Simulation summary

cubic copper (Cu) (Fm-3m), interstitial H paired with Ni substituting for Cu, 108-site cell, d_pair = 3.14 Å, 3 host neighbors in common, CN(H–Cu) = 6; r²SCAN; closest H-Cu contact: 1.81 Å